Simulation summary

At the DFT-r2SCAN level, Al<sub>2</sub>GaInSbAs<sub>3</sub> in No. 8 shows an electron effective mass of 0.07 electron masses.
According to DFT-r2SCAN, MoVW<sub>2</sub>C<sub>4</sub> in No. 160 has a density of 11.63 g/cm³, a mean distance to the nearest neighbour of 2.144 Å, a lattice constant a of 3.046 Å, a lattice constant c of 30.00 Å and a mean distance from the W site to its 6 nearest neighbours of 2.169 Å.
At the PET-OMat-S (machine-learned potential) level, GeC in No. 166 ((0001) in-plane biaxial strain of -1.5%, no out-of-plane cell relaxation) shows an energy relative to the unstrained cell of 7.765 meV/atom and a mean in-plane stress, positive in tension of -6.761 GPa.
At the PET-OMAD-S (machine-learned potential) level, BiSnCdSb in No. 24 shows a bulk modulus of 38 GPa.
At the DFT-r2SCAN level, ZnCd<sub>3</sub>Te<sub>4</sub> in No. 38 (+3% uniaxial deformation along [100]) shows a calculated smallest direct gap of 1.114 eV.
At the DFT-r2SCAN level, delafossite CoPdO<sub>2</sub> ((0001) in-plane biaxial strain of +1.2%) shows a volume of 10.4 Å³ per atom.
According to DFT (LDA), Ta<sub>2</sub>N in No. 162 has a density of states within about 0.4 eV of the Fermi level of 0.366 states/eV per atom.
At the DFT-r2SCAN level, AuAgF6 in P312 (remark: doubtful) shows a hole mass (harmonic mean over directions) of 1.272 m_e.